Computed values

With PBEsol at r2SCAN's lattice, we obtain for the nitrogen self-interstitial next to a scandium substitutional on gallium in GaN (C1 geometry, q = -1) (remark: the structure may be metastable in r2SCAN) a nitrogen–nitrogen bond distance in the defect centre of 1.438 Å.